α-cristobalite SiO2(101) with 4.9 single silanols per nm², band of the antisymmetric deformation of CH3 bonded to C (2 modes per cell) at the reacting site after the step O-H* + Ru(EtCp)(dmpd) → O-Ru(EtCp)* + Hdmpd (dmpd = 2,4-dimethylpentadienyl), 1.6 nm² cell; rev-vdW-DF2 (remark: not checked against measurements; the product may have lower forms); infrared intensity per cell for polarization perpendicular to the surface: 0.7 km/mol
otherwise H-covered Si(001)-2×1, band of the Si-H stretch of SiH bonded to three Si (2 modes per cell) at the reacting site after the step Cl* + H* → HCl(g) (with one atom from each of two neighbouring top atoms that aren't dimerised (SiH-Cl and SiH-H); each site atom also has an outer H), 2.4 nm² cell; rev-vdW-DF2 (remark: not checked against measurements; the product may have lower forms); infrared intensity per cell for polarization perpendicular to the surface: 34 km/mol